Computed values

Formula, Space group, Case, Theory, Hole deformation potential Ξh [eV]
10H-SiC, P3m1, -, "strained cells' levels (r2SCAN, without spin-orbit coupling)", 4.1
Cu₂Ga₂Te₃S, C2, -, "strained cells' levels (r2SCAN, without spin-orbit coupling)", 2.0
ScSbS₃, P2₁/m, -, "strained cells' levels (r2SCAN, without spin-orbit coupling)", 1.7
WSeS, Pnma, "temperature: 300, bands: hse06, carriers: holes, doping: 19", "strained cells' levels (r2SCAN, without spin-orbit coupling)", 4.2
chalcopyrite MgSiAs₂, -, -, "strained cells' levels (r2SCAN, without spin-orbit coupling)", 2.1
KAgSe, P4/nmm, -, "strained cells' levels (r2SCAN, without spin-orbit coupling)", 1.3
AgIn₅S₈, F4̄3m, -, "strained cells' levels (r2SCAN, without spin-orbit coupling)", 1.5
tellurantimony (Sb₂Te₃), -, -, "strained cells' levels (r2SCAN, without spin-orbit coupling)", 5.3